DFT (PBEsol) gives C2N3Nb4V (Cm, no. 8) (-3% biaxial strain parallel to (001)) an a-axis lattice constant of 9.933 angstrom, a b-axis lattice constant of 2.993 angstrom, a unit cell dimension c of 7.660 angstrom, a ρ of 8.141 g/cm3, an average nearest-neighbor distance of 2.095 angstrom and a min. V–1NN distance of 2.022 angstrom. PBE+D3(BJ) gives MoS3SeW (P3m1, no. 156) (-4.5% biaxial strain parallel to (0001)) an a-axis lattice constant of 3.040 angstrom, a unit cell dimension c of 12.46 angstrom, a ρ of 7.575 g/cm3, an average nearest-neighbor distance of 2.400 angstrom, a min. Se–1NN distance of 2.507 angstrom and a longest Se–X distance (X = first-shell neighbor) of 2.507 angstrom. DFT (PBE) predicts that Bi2FeO6Ru (R3, no. 146) (-1.6% [0001] uniaxial strain) has an a-axis lattice constant of 5.681 angstrom, a unit cell dimension c of 13.67 angstrom, a ρ of 8.748 g/cm3, an average nearest-neighbor distance of 2.090 angstrom, a min. Ru–1NN distance of 2.045 angstrom and a longest Ru–X distance (X = first-shell neighbor) of 2.050 angstrom. DFT (PBE) gives CoNi3Si8 (R-3m, no. 166) (+1% biaxial strain parallel to (0001)) an a-axis lattice constant of 3.863 angstrom, a unit cell dimension c of 37.25 angstrom, a ρ of 4.757 g/cm3, an average nearest-neighbor distance of 2.328 angstrom, a min. Si–1NN distance of 2.285 angstrom and a longest Si–X distance (X = first-shell neighbor) of 2.726 angstrom.